First-principles data

According to rev-vdW-DF2, the CCH₂NH₂ adsorbate on the Co/Si-terminated CoSi₂(110) facet has a shortest bond from adsorbate C to surface Si of 1.88 Å, a shortest bond from adsorbate C to surface Co of 2.00 Å, a shortest bond from adsorbate N to surface Co of 2.12 Å, a C-C bond length within the adsorbate of 1.52 Å, a C-H bond length within the adsorbate of 1.10 Å and a C-N bond length within the adsorbate of 1.50 Å.